Calculated properties

formula; case; functional; remark; vertical offset Δz from the highest non-H atom of the pre-adsorption surface [Å]
fluorinated monoclinic HfO2(001) surface with 7.6 bridging F atoms per nm²; "F atom (bonded to C; F-C 1.37 Å; one of 3 alike) of intact adsorbed hexafluoroacetylacetone (enol), coverage 0.95 per nm²"; r2SCAN+rVV10; "one of several forms of this termination; the surface is metastable, as it has a lower form; at best metastable, as a reacted form is lower"; 1.2
bare, unpassivated (110) NiAl; W atom (bonded to 6 Cl, and to 2 Ni and 2 Al of the surface) of intact adsorbed WCl6, coverage 1.08 per nm²; r2SCAN+rVV10; "partly dissociated, with a bond stretched by over 18%; may be in another magnetic state; at best metastable, as a reacted form is lower"; 2.2